crystal, symmetry, case, theory, result
GdV0.75Ti0.25O3, "Pnma, No. 62", statistically disordered mixed crystal, r2SCAN+U, formation energy -3.32 eV per atom
As4Be2GeSi, "I-4, No. 82", aluminum on the silicon site, HSE06, transition level above valence band (0/-1) 0.04 eV; transition level below conduction band (0/-1) 1.21 eV